First-principles data

Formula; Space group; System; lab value; Theory; Calculated E_g [eV]
rhombohedral vanadium molybdenum oxide V2Mo2O11; R-3m; -1% [0001] uniaxial strain; -; PBE0; 2.44
NaPSSe; R3m; -; -; r²SCAN+SOC; 0.82
orthorhombic Al3P2As; C2221; -; -; HSE06@PBE; 2.18
rhombohedral ordered Ta0.5Nb0.5P; R-3m; with the lattice vectors of TaNbAs2; -; DFT (r2SCAN); 0.00
orthorhombic MoTaW2 intermetallic; Cmm2; with the lattice vectors of TiTaW2; -; WC; 0.00
cubic perovskite CsSnBr3; -; biaxial ε_∥ = +2.4%, (001) plane; -; DFT (r2SCAN); 0.67
PtPd2NiSi4; Pm; -; -; WC; 0.00
ZrSi2O6; C222; -1.5% biaxial strain in the (100) plane; -; HSE06@PBE; 6.82
monoclinic Pb8S2Se3Te3; Pm; -; -; DFT-PBE; 0.75
GaBN2; R3m; -; -; mBJ; 4.07
monoclinic TaNb2CO2; Cm; with the lattice vectors of TaNb2CN2; -; DFT (r2SCAN); 0.00
TaNb2W3C5; Cm; -1% biaxial strain in the (010) plane; -; DFT-PBE; 0.00
LiAuO2; C2/c; -; -; DFT-PBE; 1.20
Na2TiF6; P-3m1; -; -; HSEsol; 6.77
monoclinic HfTi7Si7Ge; Pm; biaxial ε_∥ = +1.5%, (001) plane; -; DFT-PBE; 0.00
monoclinic MgSiO3; Cm; at 2.5 GPa; MgSiO3 (enstatite, Pbca) at ambient pressure: band gap 8.8 eV (300 K, normal-incidence specular reflectance); HSE06@PBE; 3.84
lonsdaleite (C); P63/mmc; at 8 GPa; C (phase not stated) at ambient pressure: band gap 5.5 eV (indirect); PBE0@PBE; 4.93
monoclinic europium strontium oxide EuSrO2; P2/m; +3.6% [001] uniaxial strain; -; DFT-PBE; 0.00
niobium tungsten sulfide NbWS4; -; 2D sheet; -; PBE+SOC; 0.00
orthorhombic ordered Ta0.4Nb0.6C; Immm; +1.5% [100] uniaxial strain; -; revPBE; 0.00
MgGe2Sn3O6; P4mm; -; -; HSE06@PBE; 2.05
tetragonal zirconium oxide ZrO2; P42/nmc; at 6 GPa; ZrO2 (tetragonal, P42/nmc) at ambient pressure: band gap 5.8 eV; GW (G₀W₀@LDA); 5.76
CdI2-type HfSe2; -; biaxial ε_∥ = +0.8%, (0001) plane; HfSe2 (P-3m1): band gap 1.13 eV (n-type); GW (G₀W₀@PBE); 0.99
stannite CuZn2GaS4; -; -; -; HSE06+D3(BJ); 2.67